With ωB97M-V/C-PCM//B3LYP-D4, we obtain for the aqueous cleavage of the Si-O bond of SiH(SiH3)2-OH (a cluster model of silicon) by HF with H3O⁺ (explicit solvation by 3 extra waters, 1 molar etchant in preassociated form, associative channel) (remark: this method missed its lab check; no saddle was found, so a constrained structure stands in for it) a ΔG(isolated reactants → transition state 2) for cleavage of the Si–O bond at 25 °C of 36.2 kJ mol⁻¹.
Calculations on the reaction of the F⁻ anion with GeH(SiH3)F–SiH3 (model compound for SiGe) that cleaves the Ge–Si linkage in water (with 3 extra explicit water molecules and 1 M etchant, via an associative route) with r2SCAN-D4/SMD//B3LYP-D4 (remark: this method missed its lab check; no saddle was found, so a constrained structure stands in for it) yield a Gibbs energy of the second transition state relative to the separated reactants (Ge-O forms and Ge-Si breaks, 25 °C) of 141.9 kJ/mol.
Calculations on the aqueous Si(NH2)3-NHSi(CH3)3 + HF2⁻ reaction (Si–N cleavage, SiCN cluster model) (with 3 extra explicit water molecules and 1 M etchant, via an associative route) with ωB97M-V/SMD//B3LYP-D4 (remark: this method missed its lab check; in ωB97M-V/SMD it lies below a neighboring minimum, so is no barrier from that side) yield a Gibbs free energy of the second transition state (H transfer) relative to the separated reactants at 25 °C of 19.4 kJ mol⁻¹.
Calculations on HF-mediated Si–O bond scission in the SiO2 model cluster Si(OSiH3)(OH)2-OSiH3 in water (with 3 extra explicit water molecules and 1 M etchant, via an associative route) with LC-ωPBE-D3(BJ)/SMD//B3LYP-D4 (remark: this method missed its lab check; in ωB97M-V/SMD it lies below a neighboring minimum, so is no barrier from that side) yield a Gibbs free energy of the second transition state (H transfer) relative to the separated reactants at 25 °C of 43.6 kJ mol⁻¹.
Calculations on the cleavage of the Ge–H bond in the GeH(SiH3)(OH)–H cluster model of SiGe by OH⁻ in aqueous solution (with 3 extra explicit water molecules and 1 M etchant, via an associative route) with r2SCAN-D4/SMD//B3LYP-D4 (remark: this method missed its lab check; no saddle was found, so a constrained structure stands in for it) yield a ΔG(isolated reactants → transition state 2) for cleavage of the Ge–H bond at 25 °C of 93.9 kJ mol⁻¹.
Calculations on the aqueous cleavage of the Si-Ge bond of SiH(SiH3)2-GeH3 (a cluster model of SiGe) by water (3 further explicit waters, in pure water, direct path with no adduct) with r2SCAN-D4/SMD//B3LYP-D4 (remark: this method missed its lab check; in ωB97M-V/SMD it lies below a neighboring minimum, so is no barrier from that side) yield a Gibbs free energy of the second transition state (H transfer) relative to the separated reactants at 25 °C of 124.7 kJ mol⁻¹.
With LC-ωPBE-D3(BJ)/SMD//B3LYP-D4, we obtain for the aqueous cleavage of the Ge-N bond of Ge(OH)3-NHGeH3 (a cluster model of germanium oxynitride) by acid hydrolysis with H3O⁺ (3 further explicit waters, etchant at 1 mol/L, associative path) (remark: this method missed its lab check; in ωB97M-V/SMD it lies below a neighboring minimum, so is no barrier from that side) a Gibbs free energy of the second transition state (H transfer) relative to the separated reactants at 25 °C of 2.2 kJ mol⁻¹.
With PBE0-D3(BJ)/SMD//B3LYP-D4, we obtain for the aqueous cleavage of the Si-O bond of Si(OH)3-OAl(OH)3⁻ (a cluster model of a silicate of Al) by HF with H3O⁺ (explicit solvation by 3 extra waters, 1 molar etchant in preassociated form, associative channel) (remark: this method missed its lab check; in ωB97M-V/SMD it lies below a neighboring minimum, so is no barrier from that side; includes the metal's uptake of water; the metal may hold too few waters; forms with a further bridge, which can be much lower, were left out) a G_rel of the 2nd TS (2 H transfers, T = 25 °C, zero at isolated reactants) of -7.3 kJ mol⁻¹ and a TS4 Gibbs energy ΔG referenced to the separate reactants at 25 °C (transfer of hydrogen) of -5.5 kJ mol⁻¹.
With LC-ωPBE-D3(BJ)/SMD//B3LYP-D4, we obtain for the aqueous cleavage of the Si-O bond of Si(OH)3-OH by HF (no further explicit waters, etchant at 1 mol/L, associative path) (remark: this method missed its lab check; in ωB97M-V/SMD it lies below a neighboring minimum, so is no barrier from that side) a ΔG(isolated reactants → transition state 2) for cleavage of the Si–O bond at 25 °C of 7.6 kJ mol⁻¹.
With r2SCAN-D4/SMD//B3LYP-D4, we obtain for the aqueous cleavage of the Sn-O bond of Sn(OH)3-OIn(OH)2(H2O) (a cluster model of an oxide of In, Ga, Zn or Sn, such as IGZO or ITO) by H2O2 (keeping its O-O bond) (3 further explicit waters, etchant at 1 mol/L, a path on which the metal first binds the new group) (remark: this method missed its lab check; in ωB97M-V/SMD it lies below a neighboring minimum, so is no barrier from that side; includes the metal's uptake of water; the metal may hold too few waters; forms with a further bridge, which can be much lower, were left out) a Gibbs free energy of the second transition state (H transfer) relative to the separated reactants at 25 °C of -109.8 kJ mol⁻¹.
Calculations on Si–O bond cleavage in SiH(OSiH3)2–OSiH3 (HSQ cluster model) by HF in aqueous solution (with 3 extra explicit water molecules and 1 M etchant, via an associative route) with PBE0-D3(BJ)/SMD//B3LYP-D4 (remark: this method missed its lab check; in ωB97M-V/SMD it lies below a neighboring minimum, so is no barrier from that side) yield a Gibbs free energy of the second transition state (H transfer) relative to the separated reactants at 25 °C of 48.7 kJ mol⁻¹.
With LC-ωPBE-D3(BJ)/SMD//B3LYP-D4, we obtain for the aqueous cleavage of the Si-N bond of Si(NH2)2F-NHSiH3 (a cluster model of silicon nitride) by water (4 further explicit waters, in pure water, associative path) (remark: this method missed its lab check; in ωB97M-V/SMD it lies below a neighboring minimum, so is no barrier from that side) a Gibbs free energy of the second transition state (H transfer) relative to the separated reactants at 25 °C of 51.9 kJ mol⁻¹, a ΔG(TS3, 2 H transfers) vs. separated reactants at 25 °C of 46.1 kJ mol⁻¹ and a Gibbs free energy of TS5 (H transfer) relative to the separated reactants at 25 °C of 20.2 kJ mol⁻¹.